DFT results

Q: What does ωB97M-V//ωB97X-D3(BJ) give for the gas-phase dissociation MoOS⁻ → MoO + S⁻ (remark: not checked against measurements)?
A: The reaction energy for dissociation at 0 K is 4.94 eV.

Q: What does ωB97M-V//ωB97X-D3(BJ) give for the dissociation of gaseous SiF3(OH)⁻ into SiF3⁻ and OH (remark: not checked against measurements; the ion is at best metastable)?
A: The reaction energy for dissociation at 0 K is 2.76 eV.

Q: What does ωB97M-V//ωB97X-D3(BJ) give for the gas-phase dissociation Si(O)MeF⁻ → Si(O)Me + F⁻ (remark: not checked against measurements)?
A: The reaction energy for dissociation at 0 K is 3.78 eV.

Q: What does ωB97M-V//ωB97X-D3(BJ) give for the dissociation of gaseous CH2FCN⁺ into CH2FC and N⁺ (parent molecule: fluoroacetonitrile) (remark: not checked against measurements)?
A: The reaction energy for dissociation at 0 K is 11.13 eV.

Task: estimate the ωB97M-V//ωB97X-D3(BJ) result for the gas-phase dissociation ZrCl(NMe2)⁻ → Zr(NMe2)⁻ + Cl (remark: not checked against measurements).
Answer: reaction energy for dissociation at 0 K 5.68 eV

Q: What does ωB97M-V//ωB97X-D3(BJ) give for the gas-phase reaction MnI(CO)⁻ → Mn(CO)⁻ + I (remark: not checked against measurements; spin-contaminated)?
A: The reaction energy for dissociation at 0 K is 3.69 eV.

Q: What does ωB97M-V//ωB97X-D3(BJ) give for the gas-phase dissociation PtMe3(OH)⁻ (in loosely held pieces) → PtMe3 + OH⁻ (remark: not checked against measurements)?
A: The reaction energy for dissociation at 0 K is 3.22 eV.

Q: What does ωB97M-V//ωB97X-D3(BJ) give for the gas-phase dissociation triaz⁺ → (CH3)2CHNNN + iPr⁺ (parent molecule: the neutral radical of the 1,3-diisopropyltriazenido ligand) (remark: not checked against measurements)?
A: The reaction energy for dissociation at 0 K is 1.35 eV.

Task: estimate the ωB97M-V//ωB97X-D3(BJ) result for the gas-phase dissociation CNMe⁻ (in loosely held pieces) → NMe + C⁻ (parent molecule: methyl isocyanide) (remark: not checked against measurements; the ion is at best metastable; a dipole-bound anion wouldn't show in this basis).
Answer: reaction energy for dissociation at 0 K 7.24 eV

Q: What does ωB97M-V//ωB97X-D3(BJ) give for the gas-phase dissociation BEtCl⁺ → BCl⁺ + C2H5 (remark: not checked against measurements)?
A: The reaction energy for dissociation at 0 K is 6.04 eV.

Q: What does ωB97M-V//ωB97X-D3(BJ) give for the dissociation of gaseous SiH2Cl⁺ into SiH2 and Cl⁺ (remark: not checked against measurements)?
A: The reaction energy for dissociation at 0 K is 8.84 eV.

Q: What does ωB97M-V//ωB97X-D3(BJ) give for the unimolecular decomposition of the free CuCl(N2) cation to Cl + Cu(N2)⁺ (remark: not checked against measurements)?
A: The reaction energy for dissociation at 0 K is 1.60 eV.

Task: estimate the ωB97M-V//ωB97X-D3(BJ) result for the gas-phase dissociation N2F4⁺ → NF2⁺ + NF2 (parent molecule: tetrafluorohydrazine) (remark: not checked against measurements).
Answer: reaction energy for dissociation at 0 K 0.98 eV

Q: What does ωB97M-V//ωB97X-D3(BJ) give for the gas-phase dissociation AsS⁺ → As⁺ + S (remark: not checked against measurements; an atom's spin-orbit lowering may be too small)?
A: The reaction energy for dissociation at 0 K is 5.74 eV.

Task: estimate the ωB97M-V//ωB97X-D3(BJ) result for the unimolecular decomposition of the free BCl2Br cation to Cl + BClBr⁺ (remark: not checked against measurements).
Answer: reaction energy for dissociation at 0 K 1.46 eV

Q: What does ωB97M-V//ωB97X-D3(BJ) give for the gas-phase dissociation SiMe2(NHSiMe3)⁻ → SiMe2⁻ + NHSiMe3 (remark: not checked against measurements)?
A: The reaction energy for dissociation at 0 K is 4.36 eV.

Task: estimate the ωB97M-V//ωB97X-D3(BJ) result for the gas-phase dissociation SiF3(OMe)⁺ → SiF3 + OCH3⁺ (rearranged) (remark: not checked against measurements).
Answer: reaction energy for dissociation at 0 K 1.42 eV

Q: What does ωB97M-V//ωB97X-D3(BJ) give for the gas-phase dissociation SiClI3⁺ (rearranged) → SiClI2 + I⁺ (remark: not checked against measurements)?
A: The reaction energy for dissociation at 0 K is 3.90 eV.

Task: estimate the ωB97M-V//ωB97X-D3(BJ) result for the gas-phase dissociation C2F5CH2OH⁻ (in loosely held pieces) → CF3CF2CHOH⁻ (rearranged) + H (parent molecule: 2,2,3,3,3-pentafluoro-1-propanol) (remark: not checked against measurements).
Answer: reaction energy for dissociation at 0 K 0.66 eV

Task: estimate the ωB97M-V//ωB97X-D3(BJ) result for the dissociation of SiH2FCl⁻ into SiHFCl and H⁻ in the gas phase (remark: not checked against measurements; the ion is at best metastable).
Answer: reaction energy for dissociation at 0 K 3.02 eV

Q: What does ωB97M-V//ωB97X-D3(BJ) give for the dissociation of TaHF4⁻ into TaHF3 and F⁻ in the gas phase (remark: not checked against measurements)?
A: The reaction energy for dissociation at 0 K is 3.89 eV.

Task: estimate the ωB97M-V//ωB97X-D3(BJ) result for the gas-phase dissociation Zr(vinyl)(OMe)3⁻ → Zr(vinyl)(OMe)2 + OCH3⁻ (remark: not checked against measurements; the ion is at best metastable).
Answer: reaction energy for dissociation at 0 K 3.12 eV

Q: What does ωB97M-V//ωB97X-D3(BJ) give for the gas-phase dissociation Si(nPr)F3⁺ → Si(nPr)F2 + F⁺ (remark: not checked against measurements)?
A: The reaction energy for dissociation at 0 K is 13.92 eV.

Q: What does ωB97M-V//ωB97X-D3(BJ) give for the gas-phase dissociation CrO2(NH2)2⁺ → CrO2(NH2) + NH2⁺ (remark: not checked against measurements; unsure, as CCSD(T) disagrees; the double hybrid and the other functionals disagree; spin-contaminated)?
A: The reaction energy for dissociation at 0 K is 4.39 eV.

Q: What does ωB97M-V//ωB97X-D3(BJ) give for the gas-phase dissociation TiCp(NH2)3⁺ (rearranged) → Ti(NH2)3 + Cp⁺ (remark: not checked against measurements)?
A: The reaction energy for dissociation at 0 K is 3.84 eV.

Q: What does ωB97M-V//ωB97X-D3(BJ) give for the gas-phase dissociation TiMeF⁻ → TiMe⁻ + F (remark: not checked against measurements)?
A: The reaction energy for dissociation at 0 K is 6.37 eV.

Task: estimate the ωB97M-V//ωB97X-D3(BJ) result for the gas-phase dissociation Ni(NH3)⁻ (in loosely held pieces) → Ni⁻ + NH3 (remark: not checked against measurements).
Answer: reaction energy for dissociation at 0 K 0.23 eV

Q: What does ωB97M-V//ωB97X-D3(BJ) give for the gas-phase dissociation Si(NH2)(NMe2)3⁺ → Si(NMe2)3⁺ + NH2 (remark: not checked against measurements)?
A: The reaction energy for dissociation at 0 K is 2.37 eV.

Task: estimate the ωB97M-V//ωB97X-D3(BJ) result for the gas-phase dissociation AlCl2(OMe)⁻ → AlCl2⁻ + OCH3 (remark: not checked against measurements).
Answer: reaction energy for dissociation at 0 K 3.22 eV

Q: What does ωB97M-V//ωB97X-D3(BJ) give for the dissociation of AlCl3(CO)⁻ into AlCl2(CO) and Cl⁻ in the gas phase (remark: not checked against measurements)?
A: The reaction energy for dissociation at 0 K is 3.09 eV.

Task: estimate the ωB97M-V//ωB97X-D3(BJ) result for the gas-phase reaction RuCl3⁻ → RuCl2⁻ + Cl (remark: not checked against measurements).
Answer: reaction energy for dissociation at 0 K 3.42 eV

Task: estimate the ωB97M-V//ωB97X-D3(BJ) result for the gas-phase dissociation BCl3(PMe3)⁻ (in loosely held pieces) → BCl2(PMe3)⁻ + Cl (remark: not checked against measurements; the ion is at best metastable; a dipole-bound anion wouldn't show in this basis).
Answer: reaction energy for dissociation at 0 K 3.94 eV